Formula & Space group & Case & Theory & Remark & Result \\
\hline
ordered Sc$_{2}$Se$_{1.5}$Te$_{0.75}$S$_{0.75}$ & P2/m, monoclinic & - & vdW-DF-cx & - & calculated band gap 0.61 eV \\
rhombohedral TmC3O6H3 & R3m, no. 160 & - & SOGGA & - & density of states within about 0.4 eV of the Fermi level 0.421 states/eV per atom; spin polarisation near the Fermi level -90.73 %; largest spin moment on one atom 1.789 μB \\
ReB2-type ruthenium diboride(11$\bar{2}$0) & - & 8.7 Å thin film & v2-sregTM & - & density of states within about 0.2 eV of the Fermi level 0.303 states/eV per atom \\
VSnS$_{2}$Se$_{2}$ & P2/m, monoclinic & nanosheet, 2-layer stack & r²SCAN+D3(BJ) & - & work function 6.09 eV \\
V$_{5}$Si(010) & Cmmm, orthorhombic & 6.1 Å thin film & DFT (r2SCAN) & - & work function 5.16 eV \\
PbCdSn$_{2}$Se$_{2}$S$_{2}$ & C2/m, monoclinic & - & LDA (VWN) & doubtful: the gap is so narrow that the bands may be inverted & electron effective mass 0.17 electron masses \\
LiCNS & Pnma, orthorhombic & neutral C-on-S antisite (C$_{S}$), 32 atoms per supercell, pure elements as reference & MACE-MPA-0 (machine-learned potential) & doubtful: it relaxed to a cell whose proportions differ from the given one's by over 8% & formation energy 3.75 eV \\
Bi$_{2}$AcLi$_{2}$Rb & P$\bar{3}$m1, #164 & (11$\bar{2}$0) facet, 9.8-Å-thick slab & BEEF-vdW & - & electron affinity 3.02 eV \\
CdIn4P4Se & R3m & (11-20) surface, 6.3 Å film & DFT (PBEsol) & - & ionization energy 5.26 eV \\
SrBi2O6 & P-31m & (11-20) surface, 8.4 Å film & DFT (r2SCAN) & - & mean distance to the nearest neighbour 2.111 Å; distance between the film's outermost nuclei 7.590 Å; shortest distance between two atoms 1.965 Å \\
ScPt$_{2}$Si$_{2}$ & P4/nmm, tetragonal & Ti atom occupying a Sc lattice site (Ti$_{Sc}$), 1/8 substitution & hybrid DFT (HSE06) & - & density of states within about 0.4 eV of the Fermi level 0.336 states/eV per atom \\
V$_{2}$CS & P6$_{3}$/mmc, hexagonal & Zr atom occupying a vanadium lattice site (Zr$_{V}$), 1/16 substitution & DFT (PBEsol) & - & density of states within about 0.4 eV of the Fermi level 0.683 states/eV per atom \\
dizirconium carbide (Zr$_{2}$C) & P$\bar{3}$m1, trigonal & Ti atom occupying a Zr lattice site (Ti$_{Zr}$), doped with 5.56% titanium & HSEsol & - & density of states within about 0.4 eV of the Fermi level 0.514 states/eV per atom \\
Sc$_{2}$Zr$_{3}$Zn$_{2}$(11$\bar{2}$0) & R3m, rhombohedral & 4.8 Å thin film & SevenNet-l3i5 (machine-learned potential) & - & surface energy 0.80 J/m² \\
Ca2HgBr6 & C2/m & - & rVV10 & without LO-TO splitting & highest zone-center phonon 228 cm⁻¹ \\
Pb$_{2}$SnS$_{3}$ & - & slab model of the (100) surface, slab thickness ca. 8 Å, Miller indices {110} in the underlying cubic lattice, Zn substitution at the outermost Pb positions & LDA+U & - & ionization energy 5.17 eV \\
La$_{3}$Y$_{2}$ & R$\bar{3}$m, rhombohedral & - & DFT (PBEsol) & - & density of states within about 0.2 eV of the Fermi level 1.540 states/eV per atom; shear modulus (Hill average) 19.61 GPa; Young's modulus (Hill average) 49.08 GPa; elastic constant C11 65.15 GPa; elastic constant C12 20.33 GPa; elastic constant C13 13.75 GPa \\
BaMoF6 & R-3m & - & DFT (r2SCAN) & - & largest spin moment on one atom 1.291 μB \\
Ti$_{4}$CO$_{5}$ & P$\bar{1}$, triclinic & neutral Ti vacancy (V$_{Ti}$) (next to 2 C and 4 O), 30-atom supercell & GFN1-xTB (tight binding) & - & density of states within about 0.4 eV of the Fermi level 1.011 states/eV per atom \\
scheelite-type YVO4 & I41/a & Ni substituting for V, 10% Ni & r²SCAN+rVV10 & doubtful: the cells may be in different spin or electronic states, so their differences needn't come from the stated change & net spin moment of the cell 3 μB; largest spin moment on one atom 1.475 μB \\
ScAsTe & Pnma & (010) surface, 7.8 Å film & DFT (LDA) & doubtful: it includes the strain energy of another functional's geometry & surface energy 1.15 J/m² \\
pyrochlore calcium pyrotantalate & - & Ag atom occupying a Ca lattice site (Ag$_{Ca}$), 1/8 substitution & hybrid DFT (HSE06) & - & calculated widest gap near the Fermi level 1.996 eV; calculated gap between filled and empty levels 1.754 eV; net spin moment of the cell 1 μB; largest spin moment on one atom 0.497 μB \\
Cu$_{3}$In(0001) & P6$_{3}$/mmc, hexagonal & 6.4 Å thin film & DFT (r2SCAN) & - & density of states within about 0.2 eV of the Fermi level 0.393 states/eV per atom \\
Zn2PBr & I-42d & - & hybrid DFT (HSE06) & - & calculated band gap 2.74 eV \\
Eu$_{2}$IrPt$_{3}$ & R$\bar{3}$m, rhombohedral & - & DFT (r2SCAN) & - & volume 19.1 Å³ per atom \\
Ti$_{2}$VSn$_{2}$S$_{10}$ & C2/m, monoclinic & nanosheet, 2-layer stack & PBEsol+DMFT & - & largest lasting moment of a d shell in the paramagnet 1.056 μB; largest instantaneous moment of a d shell 1.895 μB; mass enhancement of the quasiparticles 2.496 \\
IrCo$_{6}$ & P$\bar{6}$m2, hexagonal & Fe atom occupying an Ir lattice site (Fe$_{Ir}$), doped with 16.7% iron & DFT (r2SCAN) & - & density of states within about 0.4 eV of the Fermi level 0.854 states/eV per atom; spin polarisation near the Fermi level -58.59 %; largest spin moment on one atom 2.861 μB \\
ordered In$_{0.6}$Ga$_{0.4}$As$_{0.8}$Sb$_{0.2}$ & R3m, rhombohedral & - & PET-OMat-S (machine-learned potential) & without LO-TO splitting & highest zone-center phonon 237 cm⁻¹ \\
Rh$_{5}$Zn$_{4}$Si(110) & P4/mmm, tetragonal & 6.2 Å thin film & EV93 & - & work function 4.24 eV \\
LaZnNiGe$_{2}$(100) & I$\bar{4}$m2, tetragonal & 8.3 Å thin film & r²SCAN+rVV10 & - & work function 3.95 eV \\
RhAsTe & Pca2$_{1}$, orthorhombic & - & GW (G₀W₀@r²SCAN) & - & calculated smallest direct gap 1.505 eV \\
Sr2IrO3 & Immm & - & SevenNet-0 (machine-learned potential) & - & lowest optical phonon at the zone centre (negative if imaginary) 82.04 cm⁻¹ \\